Q: What does BLYP give for the (100) face of strontium technetium oxide SrTcO3 (No. 12) (12.2 Å thick layer)?
A: The EA is 2.8 eV.